Simulation summary

Crystal, System, Functional, Remark, C_Q (e²qQ/h) of ⁶⁷Zn [MHz]
glassy InGaZnO4, "Zn atom (bonded to 4 O; 3.76 Å from the defect) at an O vacancy holding two H (charge 0; as two H on metals; the missing O was bonded to 1 In, 1 Ga and 1 Zn; nearest metals Ga at 1.8 Å, Zn at 2.2 Å, In at 2.3 Å, Zn at 2.8 Å and Ga at 3.6 Å)", LAK on r2SCAN geometries, such values missed their lab check; a learned potential made the glass; includes a lasting rearrangement of the glass, -15.6